Within SG4, cubic ScPdNi4 intermetallic (F-43m) is found to have a lowest optical phonon frequency at Γ (imaginary shown as negative) of 124.2 cm⁻¹.
rhombohedral ordered Hg0.2Zn0.8S0.4Se0.6 (R3m) was studied in MACE-MPA-0 (machine-learned potential), where its lowest optical phonon frequency at Γ (imaginary shown as negative) equals 25.78 cm⁻¹.
Within PBEsol, rhombohedral magnesium cadmium oxide (Mg6CdO7) (R-3m) is found to have a lowest optical phonon frequency at Γ (imaginary shown as negative) of 77.12 cm⁻¹, a direction-averaged optical dielectric constant of 3.591, an average lattice thermal conductivity at 300 K of 13.82 W/(m·K), a phonon thermal conductivity perpendicular to the c-axis at 300 K of 17.01 W/(m·K), a lattice thermal conductivity κL along c at 300 K of 7.462 W/(m·K) and an orientation-averaged phonon thermal conductivity at 300 K for isotopically pure material of 14.60 W/(m·K).
Within LC-ωPBE, cubic barium lanthanum iron oxide (Ba2LaFeO6) (Fm-3m) (on the lattice of Ba2ScFeO6) is found to have a lowest optical phonon frequency at Γ (imaginary shown as negative) of 33.52 cm⁻¹.
Within MACE-MPA-0 (machine-learned potential), cubic W2VMo intermetallic (Fm-3m) (on the lattice of Nb2VMo) is found to have a lowest optical phonon frequency at Γ (imaginary shown as negative) of 140.1 cm⁻¹.
hexagonal indium gallium yttrium phosphide (InGaYP3) (P63mc) was studied in PET-MAD-S 1.6 (machine-learned potential), where its lowest optical phonon frequency at Γ (imaginary shown as negative) equals -30.03 cm⁻¹.
Within PBEsol, cubic ordered Ba0.5Sr0.5FeN3 (Fm-3m) is found to have a lowest optical phonon frequency at Γ (imaginary shown as negative) of -230.8 cm⁻¹.
rhombohedral LiCaRuGa3 intermetallic (R3m) (-0.75% biaxial strain in the (0001) plane) was studied in PBEsol, where its lowest optical phonon frequency at Γ (imaginary shown as negative) equals 107.2 cm⁻¹.
Within PET-OMAD-S (machine-learned potential), hexagonal indium tin antimonide (InSnSb) (P63mc) (-2.4% uniaxial strain along [0001]) is found to have a lowest optical phonon frequency at Γ (imaginary shown as negative) of 50.37 cm⁻¹.
Within PBEsol, tetragonal ordered InAs0.5P0.25Sb0.25 (I-4) (+2% biaxial strain in the (001) plane, other dimensions held) is found to have a lowest optical phonon frequency at Γ (imaginary shown as negative) of 51.06 cm⁻¹.
Within optB88-vdW, monoclinic ordered Ta0.25Nb0.75 (P2/m) is found to have a lowest optical phonon frequency at Γ (imaginary shown as negative) of 96.09 cm⁻¹.
rhombohedral Ti2Si3C5 (R3m) was studied in r²SCAN, where its lowest optical phonon frequency at Γ (imaginary shown as negative) equals 85.62 cm⁻¹, its average lattice thermal conductivity at 300 K equals 95.32 W/(m·K), its phonon thermal conductivity perpendicular to the c-axis at 300 K equals 127.2 W/(m·K) and its orientation-averaged phonon thermal conductivity at 300 K for isotopically pure material equals 106.0 W/(m·K).
Within PBEsol, Sc3WO (Pm-3m) is found to have a lowest optical phonon frequency at Γ (imaginary shown as negative) of 114.5 cm⁻¹.
Within PBEsol, Ir2Mg3 (P-3m1) is found to have a lowest optical phonon frequency at Γ (imaginary shown as negative) of 93.06 cm⁻¹.
orthorhombic lanthanum manganese cobalt silicide (La2MnCoSi6) (Amm2) (-2.25% biaxial strain in the (001) plane) was studied in PBEsol, where its lowest optical phonon frequency at Γ (imaginary shown as negative) equals 113.4 cm⁻¹.
Within r²SCAN, tetragonal Al4Sn intermetallic (I4/m) is found to have a lowest optical phonon frequency at Γ (imaginary shown as negative) of 121.9 cm⁻¹.
Within PET-OMAD-S (machine-learned potential), D022 TaAl3 (I4/mmm) (+1.5% shear strain between [100] and [001]) is found to have a lowest optical phonon frequency at Γ (imaginary shown as negative) of 169.2 cm⁻¹.
Measurements on unstrained Mg2GeO4 (spinel, Fd-3m) find a refractive index of 1.768 (at 589 nm). Within PBEsol, gamma-Mg2GeO4 (+2% biaxial strain in the (001) plane) is found to have a lowest optical phonon frequency at Γ (imaginary shown as negative) of 181.3 cm⁻¹, a direction-averaged optical dielectric constant of 3.480, a mean long-wavelength refractive index of 1.866 and a Δn (ne − no) of -0.019.
rhombohedral ordered Si2.5Ge1.5C (R3m) was studied in r²SCAN, where its lowest optical phonon frequency at Γ (imaginary shown as negative) equals 70.36 cm⁻¹.
Sc2InAlN4 (P2/m) was studied in r²SCAN, where its lowest optical phonon frequency at Γ (imaginary shown as negative) equals 144.2 cm⁻¹, its average lattice thermal conductivity at 300 K equals 5.919 W/(m·K) and its orientation-averaged phonon thermal conductivity at 300 K for isotopically pure material equals 5.921 W/(m·K).
Within r²SCAN, hexagonal tantalum tin selenide (TaSnSe2) (P-6m2) (-2.25% uniaxial strain along [1-100]) is found to have a lowest optical phonon frequency at Γ (imaginary shown as negative) of 32.07 cm⁻¹.
hexagonal LaY3 intermetallic (P-6m2) was studied in HSE06, where its lowest optical phonon frequency at Γ (imaginary shown as negative) equals 53.05 cm⁻¹.
triclinic As4O7 (P-1) was studied in rVV10, where its lowest optical phonon frequency at Γ (imaginary shown as negative) equals 46.11 cm⁻¹.
Within r²SCAN, rhombohedral Ba3SiS4O (R3m) (on the lattice of Ba3GeS4O) is found to have a lowest optical phonon frequency at Γ (imaginary shown as negative) of 35.91 cm⁻¹.